Computed values

With HSE06, we obtain for oxygen interstitial close to the amorphous HfO2/amorphous In3GaZn2O8 interface (5.8 Å into the amorphous In3GaZn2O8 from interface 2, bonded to 1 O at charge +2, bonded to 1 Ga + 2 In + 1 Zn at charge -2) (remark: one site in one model; the defect moves or rebonds away from this site) a net spin moment (charge state +2) of 2 μB, a length of the O atom's shortest bond, to O (charge state +2) of 1.191 Å, an intrinsic atomic orbital (IAO) charge of the O atom (charge state +2) of 0.05 e and a largest Hirshfeld spin of one atom, on O (charge state +2) of 0.96 μB.
With PBEsol ΔSCF on r2SCAN+rVV10 geometries, we obtain for a C atom (bonded to 3 H and O) of intact adsorbed SiMe3(OMe) on clean (110) surface of molybdenum (adsorption density 0.89 nm⁻²) (remark: its lab check passed, but had no case like this) a core-level C 1s binding energy (from the Fermi level, calibrated to one measured line) of 286.40 eV.
With r2SCAN+rVV10 with PBEsol's Born charges and ε∞, we obtain for Ga-doped SrTiO3 perovskite with 1 Ga on Ti sites and 1 interstitial hydrogen per 8 f.u. (0 K clamped monodomain response, lowest-energy atomic arrangement found, zero-stress geometry in Pm, axes apc ≤ bpc ≤ cpc) (remark: this method missed its lab check; functionals disagree on whether it's polar; the cell is polar, so this may be a frozen ferroelectric's response; its symmetry isn't settled; omits the quantum motion that keeps real SrTiO3 non-polar) a permittivity between fields of ±1 MV/cm (along c) of 165, a polarization induced by 1 MV/cm (along c) of 14.49 μC/cm² and an energy density stored at 1 MV/cm (along c) of 4.39 J/cm³.
With HSE06, we obtain for a-InSnZnO_x (In:Sn:Zn = 4:1:1) (remark: a learned potential made the glass; not checked against measurements) a share of the highest filled state on In of 4 %, a share of the highest filled state on Sn of 0 %, a share of the highest filled state on Zn of 9 % and a share of the highest filled state on O of 87 %.